- CdCaBaSb2 [Cmc21]: DFT-r2SCAN electron band mass 0.29 m_0
- fcc Ar [Fm-3m], at 2 GPa: rVV10 electron band mass 0.48 m_0; vs expt.: Ar (solid, Fm-3m) at ambient pressure: electron mass = 0.45 m_e (from Wannier series of CH3I impurity, impurity exciton spectra)
- Ga3In5Se7S [P3m1]: optB88-vdW electron band mass 0.14 m_0
- CdAuKS2 [P2/c], uniaxially strained by +1% along [100]: GLLB-SC electron band mass 0.51 m_0
- C5FeSe5 [C2/c]: MGGAC electron band mass 2.53 m_0
- Cd3Be2Se4Te [R3m]: DFT-r2SCAN electron band mass 0.14 m_0
- WLiNaO4 [I-4], keeping the NaLiCrO4 lattice: DFT-r2SCAN electron band mass 2.14 m_0
- HgCd2MgTe4 [P3m1]: PBEsol+D3 electron band mass 0.06 m_0
- Ca2SnGeO6 [I4/m]: TASK electron band mass 0.36 m_0
- CdLi4N2 [C2/m], under biaxial strain of +1.2% in the (0001) plane: DFT (LDA) (remark: doubtful) electron band mass 0.62 m_0
- ZnGeF6 [P-31c]: DFT-HSE06 electron band mass 0.50 m_0
- ordered In0.25Al0.75Se [P63mc]: PBEsol+D3(BJ) electron band mass 0.43 m_0